First-principles data

Task: estimate the r²SCAN result for Y3Au2In (P4/mmm) (+2% biaxial strain in the (100) plane).
Answer: frequency of the lowest Γ-point optical mode (negative values denote imaginary frequencies) 41.83 1/cm

Q: What does r²SCAN give for KScMnCl6 (P312)?
A: The frequency of the lowest Γ-point optical mode (negative values denote imaginary frequencies) is 63.80 1/cm.

Q: What does r²SCAN give for Al2Cd3Te6 (R3) (at the lattice parameters of Zn3Al2Te6)?
A: The frequency of the lowest Γ-point optical mode (negative values denote imaginary frequencies) is 30.61 1/cm, the relative permittivity εr (electronic contribution, averaged over directions) is 7.447, the n_avg (long-wavelength limit, mean over directions) is 2.729 and the birefringence (ne − no) is 0.127.

Task: estimate the PET-MAD-S 1.6 (machine-learned potential) result for Pb3Si2C3 (Fmm2).
Answer: frequency of the lowest Γ-point optical mode (negative values denote imaginary frequencies) -157.2 1/cm